formula	system	functional	remark	¹¹⁵In nuclear quadrupole coupling constant (C_Q) [MHz]	quadrupolar asymmetry
amorphous In-Ga-O with In:Ga = 3:1	In atom (bonded to 6 O at 2.04 to 2.54 Å), defect-free quenched configuration #3	DFT-r2SCAN	such values missed their lab check, which had only other elements; a learned potential made the glass	-375	0.57